## amorphous oxide of In and Zn in the atomic ratio 2:1, O atom (bonded to 3 In; 2.93 Å from the defect) at interstitial H (charge -1; as a hydroxyl; nearest metals Zn at 2.1 Å, Zn at 2.4 Å, In at 2.7 Å, In at 2.8 Å and In at 2.9 Å)
LAK on r2SCAN geometries results
remark: such values missed their lab check; a learned potential made the glass; it may ionize in a larger cell; metals trap two of the electrons, and in HSE06 such forms are almost never as stable as charge +1
¹⁷O C_Q: -1.77 MHz

## wet-etch hydrolysis of the Si-O bond of Si(CF$_{3}$)(OH)$_{2}$-OSiH$_{3}$ by water with H$_{3}$PO$_{4}$ as helper (cluster stand-in for a low-k film or silane monolayer), 3 added explicit waters, c(etchant) = 1 mol/L, along the associative path
ωB97M-V/C-PCM//B3LYP-D4 results
remark: this method missed its lab check
free energy of adduct intermediate IM3 with respect to the isolated reactants at 25 °C: 50.9 kJ mol⁻¹
G(TS4) − G(separated reactants) for Si-O cleavage at 25 °C: 50.6 kJ mol⁻¹
relative Gibbs energy of the post-reaction complex (25 °C, separated reactants as zero): 30.4 kJ mol⁻¹

## CoCp(CO)2 adsorbed on bare InP(110), coverage 0.68 per nm², intact
r2SCAN+rVV10 results
surface deformation energy: 0.25 eV
adsorbate distortion energy: 0.13 eV
interaction term of the adsorption energy, with adsorbate and surface in their deformed geometries: -1.37 eV
E$_{c}$^nl contribution to E$_{ads}$: -0.46 eV

## amorphous In-Zn oxide (In:Zn = 1:1), O atom (bonded to 3 In; 2.49 Å from the defect) at an O vacancy (charge +2; the missing O was bonded to 4 In; nearest metals In at 2.3 Å, In at 2.5 Å, In at 2.7 Å, In at 2.8 Å and Zn at 3.1 Å)
r²SCAN results
remark: such values missed their lab check; a learned potential made the glass; includes a lasting rearrangement of the glass
¹⁷O C_Q: 6.08 MHz
asymmetry parameter of the nuclear quadrupole interaction: 0.44